When H at an interstitial site (Hᵢ) in RbBa₂As₅ in No. 36 is calculated with r2SCAN+rVV10, against HSE06's band edges, the ionization energy of the deepest defect level, measured from the nearer band edge is 0.29 eV, the donor transition level below the conduction band minimum is 0.58 eV, the acceptor level above the VBM is 0.29 eV and the ΔE_form(H_i, q = +1) at the VBM is 1.07 eV. When the (20-1) surface of Cu4Al4MoO4(SO4)7 in Cm is calculated with r2SCAN, the surface energy γ is 0.4 J/m². We ran PBEsol on ScAl₂Ge₂ in No. 164 and found that its shear modulus is 34 GPa and its modulus of elasticity in tension is 90 GPa. We ran HSE06 on NaV₄O₈ in No. 8 and found that its calculated energy gap is 1.7 eV. When LuPt₂Cu₃ in No. 160 is calculated with r2SCAN+rVV10, the heat of formation is -0.6 eV atom⁻¹. We ran HSE06 on HgSbP in No. 156 and found that its calculated energy gap is 0.4 eV. When Ti₂GaC MAX phase in No. 194 is calculated with r2SCAN, the heat of formation is -0.9 eV atom⁻¹. When a (20-21)-oriented surface of Ta₄Cu₃ in No. 191 is calculated with r2SCAN, the surface energy γ is 2.6 J/m². We ran r2SCAN on pyrochlore Eu₂Ru₂O₇ and found that its shear modulus is 85 GPa and its modulus of elasticity in tension is 221 GPa. We ran r2SCAN+rVV10 on a (311)-oriented surface of Tl₃PbBi in No. 12 and found that its work function Φ is 3.9 eV. When BaY₂F₈ in No. 12 is calculated with r2SCAN+rVV10, the heat of formation is -4.5 eV atom⁻¹. When Cd₅TeS₄ in No. 82 is calculated with r2SCAN+rVV10, the volume is 27 Å3/atom.